DFT results

* CsDySiS₄ in #19: r2SCAN+rVV10 Cs-site Vzz 6.95 ×10²¹ V/m², EFG asymmetry parameter η at the Cs site 0.29, absolute value of the nuclear quadrupole coupling constant of cesium 0.576 MHz, highest-frequency Cs NQR line 0.122 MHz, Si-site Vzz -1.14 ×10²¹ V/m², EFG asymmetry parameter η at the Si site 0.59
* MnV₄S₈ in #12: r²SCAN largest sphere-integrated spin magnetic moment 4.09 μ_B
* C₁₂H₁₄BrNO₂ in #4: r2SCAN+rVV10 absolute value of the nuclear quadrupole coupling constant of bromine 552 MHz, highest-frequency Br NQR line 276 MHz
* YbCo₃ in #166: r²SCAN magnetization M 1.21 μB/atom
* Mn₄Ni₁₅Zn in #123: r²SCAN saturation magnetic polarisation Js 1.22 T, spin polarization ratio at the Fermi level -38 %
* SrMn(SeO₃)₂ in #14: r2SCAN+U splitting between the top valence band and the next same-spin band 0.00 eV
* Na₃MnNp₂N₆ in #12: r²SCAN theoretical VBM–CBM gap 0.72 eV
* Sc₈RuCu₂ in #12: r²SCAN formation energy from the elements -0.26 eV/atom
* V4Cr3 in R-3m: r²SCAN spectral extent of optical hyperbolicity 0.00 eV, mean ε2 over 800–2500 nm (interband only, no Drude term) 44
* SrPdO₃ in #63: HSE theoretical VBM–CBM gap 2.11 eV
* RaUSi2O8 in Cmcm: r²SCAN formation energy from the elements -3.22 eV/atom
* K₂AlF₅ in #123: r²SCAN r2SCAN band gap without spin-orbit coupling 7.44 eV
* Ba₄Se₂BrCl in #10: r2SCAN+rVV10 interband contribution to ε2 at 3 eV 0.27, interband contribution to ε2 at 5 eV 2.9
* Ti₂Co₂Ga in #127: r²SCAN Ti-site Vzz 4.27 ×10²¹ V/m², EFG asymmetry parameter η at the Ti site 0.20, absolute value of the nuclear quadrupole coupling constant of titanium 25.5 MHz, highest-frequency Ti NQR line 5.44 MHz, Co-site Vzz 4.61 ×10²¹ V/m², EFG asymmetry parameter η at the Co site 0.64
* Zr₂Ti₂Co in #12: r²SCAN Co-site Vzz 5.86 ×10²¹ V/m², EFG asymmetry parameter η at the Co site 0.98, absolute value of the nuclear quadrupole coupling constant of cobalt 59.5 MHz, highest-frequency Co NQR line 11.4 MHz
* La7Ru2Ga2 in Imm2: r²SCAN ωp 1.46 eV, rms Fermi velocity ⟨v_F²⟩^(1/2) 2.14 ×10⁵ m/s, λ × ρ0 53.4 ×10⁻¹⁶ Ω m², lowest plasma frequency ωp 1.04 eV, ħω_p (max) 1.75 eV, best-axis ρλ 40.1 ×10⁻¹⁶ Ω m²
* HfNiRu₂B in #123: r²SCAN logarithmic derivative of the magnetic moment with respect to volume 1.20, bulk modulus 239 GPa
* Mg₈RuPt₂ in #71: r²SCAN Ru 4d orbital occupancy per atom 8.2, centre of gravity of the occupied Ru 4d states with respect to the Fermi energy -1.49 eV, Pt 5d orbital occupancy per atom 9.5, centre of gravity of the occupied Pt 5d states with respect to the Fermi energy -3.42 eV
* YRhPd₂B in #123: r²SCAN real dielectric function ε1(633 nm) 9.8, imaginary part of the dielectric function at 633 nm 21
* Sr3InBi3 in Pnma: r2SCAN+rVV10 orbital-resolved DOS at EF for Sr 4d (eV⁻¹ per Sr atom) 0.003, orbital-resolved DOS at EF for In 5s (eV⁻¹ per In atom) 0.009, orbital-resolved DOS at EF for In 5p (eV⁻¹ per In atom) 0.002, orbital-resolved DOS at EF for Bi 6s (eV⁻¹ per Bi atom) 0.001, orbital-resolved DOS at EF for Bi 6p (eV⁻¹ per Bi atom) 0.017
* SrAuF₆ in #2: r²SCAN bulk/shear modulus ratio 1.95, compressional wave velocity 3.58 km s⁻¹, speed of sound (transverse waves) 1.97 km s⁻¹, average acoustic velocity 2.20 km s⁻¹, ΘD 277 K, minimum lattice thermal conductivity κ_min 0.75 W/mK
* Dy₂Ti₃Si₄ in #92: r²SCAN Dy 5d orbital occupancy per atom 2.4, centre of gravity of the occupied Dy 5d states with respect to the Fermi energy -2.44 eV, Ti 3d orbital occupancy per atom 2.9, centre of gravity of the occupied Ti 3d states with respect to the Fermi energy -1.47 eV, Si 3p orbital occupancy per atom 3.1, centre of gravity of the occupied Si 3p states with respect to the Fermi energy -2.73 eV
* BaSr₄Al₅Sn in #187: r²SCAN smallest aluminum–aluminum separation d_min 2.71 angstrom, first-neighbor distance r(Ba–Sn) 3.39 angstrom, first-neighbor distance r(Sr–Al) 3.39 angstrom
* AuTi₅N₄ in #166: r²SCAN ωp 3.85 eV, rms Fermi velocity ⟨v_F²⟩^(1/2) 3.10 ×10⁵ m/s, λ × ρ0 11.9 ×10⁻¹⁶ Ω m², lowest plasma frequency ωp 2.73 eV, ħω_p (max) 4.30 eV, best-axis ρλ 9.58 ×10⁻¹⁶ Ω m²